Calculations on the gas-phase dissociative ionization e⁻ + Ag(CNMe) → Ag⁺ + CNMe + 2 e⁻ (CNMe: methyl isocyanide) with CCSD(T)//ωB97X-D3(BJ) (remark: not checked against measurements) yield a reaction threshold energy from thermochemistry at 0 K of 7.85 eV.
With harmonic transition-state theory on RPBE//rev-vdW-DF2, we obtain for the reaction AlHCl* → AlH* + Cl* on Rh(111) (remark: a bond is so stretched that an adsorbate may be little more than its pieces; the barrier may be far too high, as the path may not begin at the reactant's lowest pose) a log₁₀ of the forward rate constant kf (s⁻¹) at 200 °C of -0.5, a log₁₀ of the forward rate constant kf (s⁻¹) at 300 °C of 1.7 and a log₁₀ of the forward rate constant kf (s⁻¹) at 400 °C of 3.3.
With ωB97M-V//r²SCAN+rVV10, we obtain for the reaction Si* + F* + Sn(acac)2(g) → Si(acac)* + SnF(acac)(g) at a top Si atom (originally bonded to 3 N and 1 F) on β-Si3N4(0001) surface terminated with 6.0 F and 6.0 NH per nm² (in-plane supercell area: 1.50 nm2) (remark: not checked against measurements) a ligand-uptake reaction energy of 0.26 eV.
Calculations on the mean spectrum of 32 random O atoms in a-In–Ga–Zn–O with cation ratio In:Ga:Zn = 10:1:1 (free of defects, 1 eV spectral broadening, measured ZnO peak used as the energy calibration standard) with r²SCAN with half a core hole (remark: not checked against measurements; a learned potential made the glass) yield an O K-edge XAS peak cross-section (1st of 3 peaks) of 0.95 Mb, an O K-edge XAS intensity at the top of peak 2 of 3 (as a cross section) of 0.79 Mb and an O K-edge XANES peak cross-section (peak 3 of 3) of 0.85 Mb.
With harmonic transition-state theory on rev-vdW-DF2, we obtain for Ir(CH2CHCH2)3* dissociation to Ir(CH2CHCH2)2(CH2CHCH)* + H* at the (111) surface of iridium (remark: this method missed its lab check on barriers; the barrier may be too low, as DFT didn't follow the whole path; no saddle, as the path falls straight to the products) a log₁₀ of the forward rate constant kf (s⁻¹) at 200 °C of 9.6, a log₁₀ of the forward rate constant kf (s⁻¹) at 300 °C of 10.0, a log₁₀ of the forward rate constant kf (s⁻¹) at 400 °C of 10.3, a log10 kb (s⁻¹ per site, unit coverages) at 300 °C of -13.4 and a log₁₀ of the surface reaction probability per collision from the gas phase at 300 °C of 0.0.
Calculations on an inhibitor layer of (diethylamino)trimethylsilane (bound by SiMe3(NEt2) + H* → SiC3H9* + C4H11N) on amorphous SiO2 with 4.1 OH/nm² (1.45 nm² periodic slab model) with ωB97M-V//r²SCAN+rVV10 (remark: r2SCAN+rVV10 missed its lab check on layers' densities and losses; one patch of a glass that a learned potential made; the slab has a lower form) yield a reaction energy per added molecule from 0 to 0.7 per nm² of -1.09 eV, a reaction energy per added molecule from 0.7 to 1.4 per nm² of -1.11 eV, a reaction energy per added molecule from 1.4 to 2.1 per nm² of -0.88 eV, a reaction energy per added molecule from 2.1 to 2.8 per nm² of -0.76 eV and a reaction energy per added molecule from 2.8 to 3.4 per nm² of -0.67 eV.
With B2GP-PLYP-D3(BJ)//ωB97X-D3(BJ), we obtain for the gas-phase dissociation GaHMe2 → GaMe2 + H (remark: not checked against measurements) a BDE at 0 K of 3.35 eV.
With B2GP-PLYP-D3(BJ)//ωB97X-D3(BJ), we obtain for gaseous RuO(OH) (name: hydroxooxoruthenium) (remark: a ground state's spin is unsure) an electronic energy of the quartet relative to the doublet of 0.34 eV.